crystal  space group  case  theory  ordering energy by a learned potential, in cells that it relaxed and DFT didn't [meV per atom]
rhombohedral Cd₂In₃O₁₂Sn₃  #146  pair: In Sn  a learned potential, in random cells that it relaxed and DFT didn't  14